First-principles data

Task: estimate the r2SCAN result for Sn₇Si₂C₃ in P3m1 (at 2 GPa).
Answer: ΔV/V_0 -3.744 %

Task: estimate the r2SCAN result for Pb₂SnZnTe₄ in P4/mmm (at 6 GPa).
Answer: ΔV/V_0 -10.52 %

Task: estimate the PBEsol result for HfZrSnSe6 in P3m1 (at 1 GPa).
Answer: ΔV/V_0 -1.785 %

Q: What does r2SCAN give for μ-Nb₇Co₆ (at 8 GPa)?
A: The ΔV/V_0 is -3.279 %.

Q: What does r2SCAN+D3(BJ) give for SeO₃ in P4̄2₁c (at 6 GPa)?
A: The ΔV/V_0 is -16.77 %.

Task: estimate the r2SCAN result for Pt3AuSn8 in R-3 (at 1.5 GPa).
Answer: ΔV/V_0 -1.572 %

Q: What does r2SCAN give for RbGaHf2O6 in P4/mmm (at 10 GPa)?
A: The ΔV/V_0 is -5.410 %.

Q: What does HSE06 give for chalcopyrite CuBSe₂ (at 3 GPa)?
A: The ΔV/V_0 is -2.941 %.